First-principles data

[r²SCAN + SOC] CaC2-type barium peroxide: VB spin splitting = 0.00 meV, k-linear spin-splitting coefficient of the valence band = 0.00 eV Å, conduction-band spin splitting = 0.00 meV, conduction band spin splitting parameter αc = 0.00 eV Å
[r²SCAN + SOC] triclinic C18H16S2 (P-1): VB spin splitting = 0.00 meV, k-linear spin-splitting coefficient of the valence band = 0.00 eV Å, conduction-band spin splitting = 0.00 meV, conduction band spin splitting parameter αc = 0.00 eV Å
[r²SCAN + SOC] AlOF (P21/c): VB spin splitting = 0.00 meV, k-linear spin-splitting coefficient of the valence band = 0.00 eV Å, conduction-band spin splitting = 0.00 meV, conduction band spin splitting parameter αc = 0.00 eV Å
[r²SCAN + SOC] monoclinic C6H10Cl6O2 (P21/c): VB spin splitting = 0.00 meV, k-linear spin-splitting coefficient of the valence band = 0.00 eV Å, conduction-band spin splitting = 0.00 meV, conduction band spin splitting parameter αc = 0.00 eV Å
[r²SCAN + SOC] TlNbB2O6 (Pna21): VB spin splitting = 0.00 meV, conduction-band spin splitting = 0.00 meV, conduction band spin splitting parameter αc = 0.09 eV Å
[r²SCAN + SOC] monoclinic O8 S2 Si1 (C2/m): VB spin splitting = 0.00 meV, k-linear spin-splitting coefficient of the valence band = 0.00 eV Å, conduction-band spin splitting = 0.00 meV, conduction band spin splitting parameter αc = 0.00 eV Å
[r²SCAN + SOC] hexagonal Mo3 S8 W1 (P-6m2): VB spin splitting = 0.00 meV, conduction-band spin splitting = 12 meV
[r²SCAN + SOC] olivine-type lithium lutetium silicate: VB spin splitting = 0.00 meV, k-linear spin-splitting coefficient of the valence band = 0.00 eV Å, conduction-band spin splitting = 0.00 meV, conduction band spin splitting parameter αc = 0.00 eV Å